Computed values

Task: estimate the r2SCAN+rVV10 result for polar orthorhombic ZrO2 (space group 29) with cation-site Cr at 12.5% and compensating O vacancies on 3.12% of the O sublattice (zero external stress, single Zr28Cr4O62 SQS cell, concerted ferroelectric switching via tetragonal geometry) (remark: the tetragonal structure is distorted).
Answer: mean distance moved by the anions relative to the cations 0.425 Å and Z* of an anion averaged over its travel -1.94 e

Q: What does PBE0-D3(BJ) give for the gas-phase reaction BH2OCH(CH2N(CH3)2)(CH3) → BH2OCH(CH2NCH3)(CH3) + CH3 (remark: not checked against measurements)?
A: The enthalpy of reaction at 298 K is 275.6 kJ mol⁻¹ and the ΔS at 298 K and 1 bar is 188 J/(mol K).

Task: estimate the ωB97X-D3(BJ) result for the product complex of the gas-phase reaction Hf(CH3O)3Cp + C6H5OH → Hf(OC6H5)(CH3O)2Cp + CH3OH (singlet; second reactant: a molecular model of a phenolic hydroxyl; surface modeled: an oxidised carbon mask, or a resist).
Answer: Hf-O internuclear distance for the bond broken in going from reactants to products 2.35 Å, Hf-O MBO (bond broken on reaction) 0.34, H-O internuclear distance for the bond broken in going from reactants to products 3.47 Å, H-O MBO (bond broken on reaction) 0.00, Hf–O distance (bond formed in the reaction) 2.02 Å and Mayer bond order (MBO) of the Hf–O bond created during the reaction 0.85

Task: estimate the optB88-vdW//r2SCAN+rVV10 result for bis(ethylbenzene)molybdenum adsorbed on a full inhibitor layer of aniline (bound by aniline → C6H6N* + ½ H2; 4.5 per nm²) on bare TiN(100) (1.78 nm² cell) (remark: not checked against measurements; a structure isn't fully relaxed).
Answer: energy of molecular adsorption, with negative values meaning bound -0.91 eV

Q: What does HSE06 (partly with r2SCAN force constants) + T-matrix and Boltzmann transport give for Nb on Al's site in α-Al2O3 in R-3c (charge -1, 3 unpaired electrons, no free-carrier scattering, 1e20 defects/cm³) (remark: the same calculation in r2SCAN missed its lab check on dopants that give free carriers; leaves out scattering by the defect's spin or reorientation)?
A: The mean phonon-defect scattering rate at 2 THz (mass perturbation only) is 0.55 ns⁻¹, the mean phonon-defect scattering rate at 3 THz (mass perturbation only) is 4.2 ns⁻¹, the mean phonon-defect scattering rate at 4 THz (mass perturbation only) is 27 ns⁻¹, the mean phonon-defect scattering rate at 6 THz (mass perturbation only) is 200 ns⁻¹, the mean phonon-defect scattering rate at 8 THz (mass perturbation only) is 81 ns⁻¹ and the mean phonon-defect scattering rate at 12 THz (mass perturbation only) is 40 ns⁻¹.

Q: What does optB88-vdW//rev-vdW-DF2 give for the reaction MoH2Cp2* → MoH2(cyclo[CCHCHCHCH])(Cp)* + H* on Mo(110) precovered with 11.4 NH per nm² (surface cell area 1.75 nm²) (remark: the same calculation in rev-vdW-DF2 missed its lab check on clean surfaces' barriers; the layer rearranges into a higher form than its reference, and a lower one may exist; the barrier may be too low, as DFT didn't follow the whole path)?
A: The transition-state level on the energy profile, with the gas-phase reactant as zero is 0.73 eV.

Q: What does rev-vdW-DF2//r2SCAN+rVV10 give for the reaction SiCl4(g) → SiCl3* + Cl* (dissociative adsorption; the two halves go to the two atoms of one dimer) at whichever two nearby dimer atoms give the lowest path (bare Si and bare Si) on clean Si(001)-(2×1) surface (2.36 nm² surface cell) (remark: r2SCAN+rVV10 missed its lab check on barriers)?
A: The activation energy with respect to the adsorbed reactant is 0.28 eV, the ETS relative to separated reactants is -0.14 eV, the Ea,rev is 2.29 eV and the overall energy barrier (largest rise from any state to a later one) is 0.28 eV.

Task: estimate the ωB97X-D3(BJ) result for the gas-phase reaction Hf(CH3)2Cp2 + SiF(OH)(OSiH3)2 → Hf(OSiF(OSiH3)2)(CH3)Cp2 + CH4 (second reactant: a molecular model of a silanol beside a fluoride; surface modeled: silica).
Answer: ΔSr(T = 298 K, P = 1 bar) -75.2 J/(mol K) and vibrational zero-point term in ΔrH 4.0 kJ mol⁻¹

Q: What does r2SCAN+rVV10 give for B2H6 on a distorted clean cubic TaN(100) surface (0.65 intact molecules per nm²) (remark: the thin slab distorts; the surface is metastable, as it has a lower form; at best metastable, as a reacted form is lower in r2SCAN+rVV10)?
A: The deformation energy of the surface is 0.10 eV, the distortion energy of the adsorbate, E_dist,ads is 0.06 eV, the interaction energy (E_int) of the distorted fragments, adsorbate and surface is -0.83 eV and the nonlocal dispersion contribution to the adsorption energy is -0.29 eV.

Task: estimate the RPBE result for a single Mo adatom on W(110) under 1.5% of biaxial compression (remark: not checked against measurements).
Answer: adatom migration barrier for hopping in the most favorable direction 0.763 eV

Task: estimate the PBEsol on rescaled r2SCAN geometries result for a freestanding 0.7-nm-thick (10-10)-oriented thin film of Ru (elemental ruthenium) in P63/mmc (atomic layers: 6, termination: Ru on both faces, cut 0.78 Å above the adjacent layer, top-face adsorbate: ordered H, 8.7 at./nm², temperature: 300 K, transport direction: [0001]) (remark: not checked against measurements; functionals differ widely on its moments).
Answer: ballistic conductance per width G/W at -0.2 eV relative to the Fermi level 10.5 G₀/nm, ballistic conductance per width G/W at -0.1 eV relative to the Fermi level 10.2 G₀/nm, ballistic conductance per width G/W at +0.1 eV relative to the Fermi level 9.82 G₀/nm and ballistic conductance per width G/W at +0.2 eV relative to the Fermi level 10.6 G₀/nm

Task: estimate the ωB97X-D3(BJ) result for the gas-phase oxidative addition IrCp(CO) + CH4 → IrH(CH3)Cp(CO).
Answer: r(C···H) in the product (cleaved bond) 2.41 Å, BO_Mayer(C–H) of the broken bond in the product 0.03, interatomic distance R(Ir-C) of the newly created bond in the product 2.10 Å, Ir-C Mayer BO (bond formed, product) 0.91, interatomic distance R(Ir-H) of the newly created bond in the product 1.58 Å and Ir-H Mayer BO (bond formed, product) 0.88

Q: What does B2GP-PLYP-D3(BJ)//ωB97X-D3(BJ) give for the gas-phase ion-pair formation e⁻ + TiF4(NMe3) → TiF4⁻ + NMe3⁺ + e⁻ (remark: not checked against measurements)?
A: The thermodynamic energy threshold E_thr at 0 K is 7.11 eV.

Q: What does harmonic transition-state theory on RPBE//rev-vdW-DF2 give for the reaction Cu(hfac)(vtms)* → Cu(CF3C(O)CC(CF3)O)(vtms)* + H* on Al-terminated θ-CuAl2(001) precovered with 15.9 Al per nm² (1.83 nm² cell, hfac: hexafluoroacetylacetonate, vtms: vinyltrimethylsilane, SiC5H12) (remark: the surface itself rearranges; a bond is so stretched that an adsorbate may be little more than its pieces; an adsorbed state may be short-lived; it may split as it lands; the barrier may be far too high, as the path may not begin at the reactant's lowest pose; may be too fast, as any rise to the separated fragments isn't counted)?
A: The lg(k_fwd/s⁻¹) at 200 °C is -6.8, the lg(k_fwd/s⁻¹) at 300 °C is -3.1 and the lg(k_fwd/s⁻¹) at 400 °C is -0.6.

Task: estimate the ωB97M-V//ωB97X-D3(BJ) result for the gas-phase dissociation Nb(OMe)⁻ → Nb + OCH3⁻ (remark: not checked against measurements).
Answer: dissociation energy at 0 K 3.38 eV

Task: estimate the PBE0-D3(BJ)//ωB97X-D3(BJ) result for the gas-phase dissociation Ni(dmap) → Ni + dmap (dmap: 1-dimethylamino-2-propoxo) (remark: not checked against measurements; the double hybrid and the other functionals disagree).
Answer: BDE at 0 K 3.42 eV